Formula & Symmetry & Functional & Remark & E$_{form}$ [eV/atom] & measured \\
\hline
Ni$_{2}$PtPd & P4/mmm, #123 & RPA@PBEsol & doubtful: it includes the strain energy of another functional's geometry & -0.1 & - \\
SnSb$_{4}$Se$_{7}$ & P-3m1, #164 & r2SCAN+rVV10 & - & -0.3 & - \\
La$_{2}$PtZn & Amm2, #38 & DFT-PBEsol & - & -0.7 & - \\
Zr$_{2}$AlN & R-3m, #166 & DFT-r2SCAN & - & -1.2 & - \\
Ga$_{3}$AlN$_{3}$P & R3m, #160 & DFT-PBEsol & - & -0.5 & - \\
SrLaRu$_{2}$Sn$_{2}$ & P4mm, #99 & r2SCAN+SOC & - & -0.5 & - \\
Ti$_{5}$Ir & P4/mmm, #123 & DFT-HSE06 & - & -0.4 & - \\
CaSnTe$_{2}$ & R-3m, #166 & DFT-HSE06 & - & -1.0 & - \\
RbBaHgSb & F-43m, #216 & PET-MAD-S 1.6+D3(BJ) (machine-learned potential) & - & -0.8 & - \\
WPtMo$_{2}$S$_{8}$ & P-6m2, #187 & DFT (LDA) & doubtful: it includes the strain energy of another functional's geometry & -0.7 & - \\
In$_{3}$GaAsBi$_{3}$ & R3m, #160 & PET-OMat-S (machine-learned potential) & - & 0.0 & - \\
AuInS$_{2}$ & P-4m2, #115 & DFT-r2SCAN & - & -0.4 & - \\
ZrNbVW & F-43m & DFT-HSE06 & - & 0.2 & - \\
CrMn$_{2}$Ru & Fm-3m, #225 & RPA@PBEsol & doubtful: it includes the strain energy of another functional's geometry & 0.0 & - \\
NbIr$_{2}$Cu & P4/mmm, #123 & DFT-r2SCAN & - & -0.4 & - \\
SrLa2TiO6 & C2/m & DFT-r2SCAN & - & -3.5 & - \\
Mo$_{3}$Te$_{5}$Se & R3, #146 & rVV10 & - & -0.2 & - \\
SiIn & Amm2, #38 & DFT-r2SCAN & - & 0.4 & - \\
CdTa$_{2}$O$_{6}$ & C2/m, #12 & DFT-HSE06 & doubtful: it includes the strain energy of another functional's geometry & -2.6 & - \\
HfWGa & Imma, #74 & r2SCAN+SOC & - & -0.3 & - \\
NaAgBr$_{6}$ & R-3, #148 & r2SCAN+SOC & - & -0.5 & - \\
TiMoCu$_{2}$ & Imm2, #44 & DFT-HSE06 & - & 0.3 & - \\
ScAl$_{3}$B$_{8}$ & P6/mmm, #191 & DFT-PBEsol & - & -0.3 & - \\
PdAgNiSn$_{2}$ & P3m1, #156 & DFT-HSE06 & - & -0.3 & - \\
Y2Ni2In & Immm & DFT-HSE06 & - & -0.5 & - \\
Y$_{3}$CoAl$_{3}$Si$_{2}$ & P-62m, #189 & DFT-r2SCAN & - & -0.7 & - \\
FrRuF$_{6}$ & R-3m, #166 & DFT-r2SCAN & - & -2.4 & - \\
cuprostibite (Cu$_{2}$Sb) & - & r2SCAN+SOC & - & 0.0 & formation enthalpy = -11.7 kJ/mol (298 K) \\
ordered ZnSe$_{0.4}$Te$_{0.6}$ & R3m, #160 & PET-OMAD-S+D3(BJ) (machine-learned potential) & - & -0.4 & - \\
IrNiSn$_{4}$ & P4/mmm, #123 & DFT-r2SCAN & - & -0.2 & - \\
Ta4Nb2Mo3W3 & I4/mmm & DFT-HSE06 & - & -0.1 & - \\
NiCu$_{5}$ & P-6m2, #187 & DFT-r2SCAN & - & 0.0 & - \\